Calculations on SiH2N(CH3)2(ads) → N(CH3)2(ads) + SiH2(ads) on Si-terminated t-WSi2(112) with optB88-vdW//rev-vdW-DF2 (remark: not checked against measurements) yield a reaction energy for separately adsorbed reactants and products of 0.06 eV.
With r2SCAN+rVV10//rev-vdW-DF2, we obtain for decomposition of adsorbed COH to adsorbed OH and adsorbed atomic carbon on Al/Sc-terminated Al3Sc(111) (remark: not checked against measurements; an adsorbed atom has sunk below the surface) a reaction energy for separately adsorbed reactants and products of -2.48 eV.
With RPBE//rev-vdW-DF2, we obtain for RuCl2* → RuCl* + Cl* on the Al-terminated RuAl(100) surface (remark: this method puts whole depositions too far uphill) a reaction energy for separately adsorbed reactants and products of -0.80 eV.
With r2SCAN+rVV10, we obtain for the reaction Si-C + H2 → Si-H + H-C of one molecule with one Si-C bond in amorphous organosilica (SiCOH) with a quarter of its siloxane linkages replaced by Si-CH2-Si (represented by Si32C16O48H32) (at one 1.87 Å bond picked for a low product, with the attacked Si bonded to 2 O and 2 C, and the leaving C to 2 H and 2 Si at angles of 107°, 111° and 116° to the bond) (remark: this method missed its lab check on reaction energies; the glass is a bond-switching model) a reaction energy ΔE referenced to the isolated molecule and the bare glass, negative if favorable of -0.14 eV.
Calculations on the H-transfer step from adsorbed IrHCl2 to the Ir(111) surface, IrHCl2* → IrCl2* + H* with rev-vdW-DF2 (remark: this method puts whole depositions too far uphill; a bond is so stretched that an adsorbate may be little more than its pieces) yield a reaction energy for separately adsorbed reactants and products of 0.12 eV.
Calculations on the reaction CCCHO* → HCO* + C2* on Mo(111) with RPBE//rev-vdW-DF2 (remark: not checked against measurements) yield a reaction energy for separately adsorbed reactants and products of -0.03 eV.
With r2SCAN+rVV10, we obtain for the etch step (*Si)SiCl3 + *Ge-Cl → *Si-*Ge + SiCl4(g), where the two that stay were already bonded before the step (SiCl4 leaving, with a neighbour's Cl; once the site has reacted with 2 HCl) on Si0.5Ge0.5(100)-(2×1), with one Cl on each dimer atom (1.22 nm² cell) (remark: not checked against measurements; includes the strain of a crowded layer; one random arrangement of the alloy) a ΔEr for forming the adsorbed products, before they desorb of 0.31 eV.
With rev-vdW-DF2//r2SCAN+rVV10, we obtain for the reaction ZrCl4 → ZrCl3* + Cl* on bare W(110) surface (1.13 nm² cell) (remark: not checked against measurements) a reaction energy to the adsorbed products, relative to the separated reactants of -2.99 eV.
Calculations on the F-transfer step from adsorbed PF2O to the Rh(211) surface, PF2O* → PFO* + F* with r2SCAN+rVV10//rev-vdW-DF2 (remark: not checked against measurements; the slab's lower magnetic state isn't used) yield a reaction energy for separately adsorbed reactants and products of -0.10 eV.
Calculations on the reaction SiH3* → SiH2* + H* (decomposition of an adsorbed fragment; the group's H moves to a surface Ge atom that is bonded to its site, and its Si atom bonds to a surface Ge atom that is bonded to its site) at neighbouring atoms of two dimers in one row (Ge-SiH3 and Ge-H) on otherwise clean Ge(001)-2×1 (2.56 nm² cell) with RPBE//r2SCAN+rVV10 (remark: not checked against measurements) yield a ΔEr (product at best site found) of 0.09 eV.
With RPBE//rev-vdW-DF2, we obtain for the reaction Al(Me-amd)* → Al* + Me-amd* on Ni(111) (Me-amd: N,N'-dimethylacetamidinate) (remark: this method puts whole depositions too far uphill) a reaction energy for separately adsorbed reactants and products of 1.75 eV.
With RPBE//rev-vdW-DF2, we obtain for the reaction cyclo[C(C(CH2)(CH3))CH(O)CHC(CH2)CHCH]* + O* → cyclo[C(C(CH2)2)CH(O)CHC(CH2)CHCH]* + OH* on Ru(0001) (remark: not checked against measurements) a reaction energy for separately adsorbed reactants and products of 0.11 eV.
Calculations on the TaN(10-11) surface reaction CH3CCH* → CH2CCH* + H* (ε phase, N-terminated slab) with RPBE//rev-vdW-DF2 (remark: not checked against measurements) yield a reaction energy for separately adsorbed reactants and products of -0.74 eV.
Calculations on the reaction [C2H3O2]* + Ru(dmpd)2 → dmpd* + [C2H3O2]Ru(dmpd) (Ru(dmpd)2 = bis(2,4-dimethylpentadienyl)ruthenium) at a full inhibitor layer of acetic acid (bound by AcOH + OH* → C2H3O2* + H2O; 0.7 per nm²) on methylated amorphous SiO2 (a model of SiOCH), with 2.8 Si-CH3 and 1.4 OH per nm² (1.45 nm² cell) with HSE06-D3(BJ)//r2SCAN+rVV10 (remark: not checked against measurements; one patch of a glass that a learned potential made; the slab may have a lower form) yield an overall reaction energy, separated reactants to separated products of 1.50 eV.
Calculations on the dissociation of adsorbed Al(CH3)2 into adsorbed Al(CH3) and CH3 on the Al-terminated Al3Ta(110) surface with optB88-vdW//rev-vdW-DF2 (remark: this method puts whole depositions too far uphill) yield a reaction energy for separately adsorbed reactants and products of 0.30 eV.
Calculations on the reaction of adsorbed Al(CH3CH(CH2)CH3) with adsorbed H to form adsorbed Al and adsorbed CH3CH(CH3)CH3 on the Al/Rh-terminated RhAl(110) surface with optB88-vdW//rev-vdW-DF2 (remark: this method puts whole depositions too far uphill) yield a reaction energy for separately adsorbed reactants and products of 0.39 eV.
With HSE06-D3(BJ)//r2SCAN+rVV10, we obtain for the reaction N-H* + AlMe3 → N-AlMe2* + CH4 (AlMe3 = trimethylaluminium) on amorphous Si3N4 with 4.3 NH2 and 4.3 NH per nm² (1.16 nm² cell) (remark: not checked against measurements; its edge-sharing tetrahedra may be unusually reactive; one patch of a glass that a learned potential made; the slab has a lower form) a reaction energy to the adsorbed products, relative to the separated reactants of -1.74 eV, an overall reaction energy, separated reactants to separated products of -1.53 eV, an overall reaction energy, separated reactants to separated products (annealed surface) of -2.37 eV and a by-product desorption energy of 0.21 eV.
Calculations on the reaction SiH4 → SiH3* + H* (opening one of the surface's Si-Si bonds) on Cl/Si(100)-(2×1) at one Cl per dimer atom (1.18 nm² cell) with r2SCAN+rVV10 (remark: not checked against measurements) yield a reaction energy to the adsorbed products, relative to the separated reactants of 0.54 eV.
Calculations on the surface reaction Al(CH3CH(CH2)CH3)2F(ads) → Al(CH3CH(CH2)CH3)2(ads) + F(ads) on Al3Ti(110) with Al termination with RPBE//rev-vdW-DF2 (remark: this method puts whole depositions too far uphill) yield a reaction energy for separately adsorbed reactants and products of 0.14 eV.
With r2SCAN+rVV10//rev-vdW-DF2, we obtain for the MoO2(NH)Br(a) + H(a) → MoO2(NH)(a) + HBr(a) step on a β-Mo2N(001) slab with both Mo and N in the terminating layer (remark: this method puts whole depositions too far uphill; the program warned about an electronic state) a reaction energy for separately adsorbed reactants and products of 2.34 eV.
With r2SCAN+rVV10//rev-vdW-DF2, we obtain for the reaction CH3CHOH* → CH2CHOH* + H* on Co(0001) (remark: not checked against measurements) a reaction energy for separately adsorbed reactants and products of -0.37 eV.
Calculations on the reaction WF6 → WF5* + F* at a full inhibitor layer of acetic acid (bound by AcOH + OH* → C2H3O2* + H2O; 5.4 per nm²), less one molecule per cell, on amorphous Al2O3 with 7.2 OH per nm² (1.11 nm² cell) with ωB97M-V//r2SCAN+rVV10 (remark: not checked against measurements; a product has no bond to the surface, and might desorb; a surface atom is drawn up, over an unknown barrier; one patch of a glass that a learned potential made; the reference layer relaxed to a lower form; the slab has a lower form) yield a reaction energy to the adsorbed products, relative to the separated reactants of -0.27 eV.
Calculations on the reaction SiH2F* → SiH2* + F* on Si-terminated CoSi2(111) with rev-vdW-DF2 (remark: not checked against measurements) yield a reaction energy for separately adsorbed reactants and products of 0.12 eV.
With r2SCAN+rVV10, we obtain for the reaction Ru(chd)(CO)3 → C9H7O3Ru* + H* (by C-H scission, on the surface's metal atoms; Ru(chd)(CO)3 = tricarbonyl(1,3-cyclohexadiene)ruthenium) at a full inhibitor layer of bis(dimethylamino)dimethylsilane (bound by SiMe2(NMe2)2 → SiC4H12N* + C2H6N*; 1.1 per nm²), less one molecule per cell, on clean TiN(100) (1.78 nm² cell) (remark: not checked against measurements; other bonds change too) a reaction energy to the adsorbed products, relative to the separated reactants of -0.29 eV.